Computed values

1. Ge$_{3}$Sb$_{5}$ [P4mm, #99]: DFT (PBEsol) calculated band gap E$_{g}$ 0.00 eV
2. FeMo [Cmme, #67], +2% axial strain along [100] at fixed cross-section: DFT (PBEsol) calculated band gap E$_{g}$ 0.00 eV
3. ordered Ge$_{0.5}$Si$_{2.5}$N$_{4}$ [I-4, #82], (110) plane strained biaxially by +1%: HSE06@PBE calculated band gap E$_{g}$ 4.88 eV
4. La2CoO4 [I4/mmm], +2% biaxial strain in the (001) plane: LAK calculated band gap E$_{g}$ 0.00 eV